Computed values

Within DFT (r2SCAN), rhombohedral YAg3S2Cl2 [R-3m] is found to have a V/N of 21.3 A^3/atom.
Within r²SCAN+U, hexagonal WBO3 [P6322] is found to have a site magnetic moment (max.) of 1.58 μB, a saturation magnetic polarisation Js of 0.00 T and an energetic preference for ferromagnetism over the lowest-lying alternative ordering of -5 meV per magnetic atom.
orthorhombic SrGe2O5 [Pbam] was studied in a photodiode's simulation (drift-diffusion, with HSE06's gap and AMSET on r²SCAN's bands), where its photodetector bandwidth equals 9.51 GHz, its efficiency-bandwidth product equals 9.51 GHz, its saturation current density J_sat equals 780.7 A/cm² and its quantum efficiency at a wavelength of 193 nm equals 100 %.
The (103) facet of tetragonal BeGaBO4 [I-4] was studied in DFT (r2SCAN) (remark: may be polar), where its specific surface energy equals 1.50 J/m².